Computed values

Q: What does hybrid DFT (HSE06) give for tetragonal AlGe2Sb [I-42d, No. 122]?
A: The calculated minimum direct energy gap is 0.97 eV.

Task: estimate the hybrid DFT (HSE06) result for Bi2Sn3Se6 [R-3m].
Answer: calculated minimum direct energy gap 0.43 eV and calculated band gap with SOC 0.05 eV

Q: What does hybrid DFT (HSE06) give for tetragonal CuHg2GaS4 [I-42m, No. 121]?
A: The calculated minimum direct energy gap is 1.03 eV.

Q: What does hybrid DFT (HSE06) give for cubic Bi12OsO20 [I23, No. 197]?
A: The calculated minimum direct energy gap is 1.44 eV.

Q: What does hybrid DFT (HSE06) give for SrSn3Te4 [Pm]?
A: The calculated minimum direct energy gap is 0.57 eV.

Task: estimate the hybrid DFT (HSE06) result for rhombohedral bismuth triselenide.
Answer: calculated minimum direct energy gap 0.82 eV
In the lab, it shows a band gap of 0.27 eV (tetradymite, 298 K).

Q: What does hybrid DFT (HSE06) give for rhombohedral MgNiGe2O6 [R3, No. 146]?
A: The calculated minimum direct energy gap is 4.97 eV and the calculated band gap with SOC is 4.85 eV.

Q: What does hybrid DFT (HSE06) give for orthorhombic Cu2CdSnTe2Se2 [Fmm2, No. 42]?
A: The calculated minimum direct energy gap is 0.49 eV and the calculated band gap with SOC is 0.37 eV.